Simulation summary

With evGW0@PBEsol, we obtain for AuAgBeGeS4 in I-4, #82 a calculated smallest direct gap of 1.402 eV.
With r2SCAN meta-GGA, we obtain for HfTiSi2O8 in C222 (-2.25% uniaxial strain along [010]) a calculated smallest direct gap of 2.811 eV.